{"formula": "additional vanadium atom in the amorphous Ni₅₅W₄₅ matrix", "case": "geometry-optimized from the largest cavities, site average", "xc": "PBEsol on r2SCAN geometries", "remark": "the same calculation in r2SCAN missed its lab check; a learned potential made the glass; single hops understate the barrier to diffusion", "barrier of the easiest single hop [eV]": 2.46}
{"formula": "additional zirconium atom in the amorphous TiB₂ matrix", "case": "geometry-optimized from the largest cavities, site average", "xc": "PBEsol on r2SCAN geometries", "remark": "the same calculation in r2SCAN missed its lab check; a learned potential made the glass; single hops understate the barrier to diffusion", "barrier of the easiest single hop [eV]": 3.37}